DFT results

FeP4 (C2221) / DFT-r2SCAN (remark: without LO-TO splitting) / highest-frequency Γ mode without LO–TO splitting 523 cm^-1
CaAc2O3Te (C2/m) / DFT-r2SCAN / electron effective mass 0.88 m_e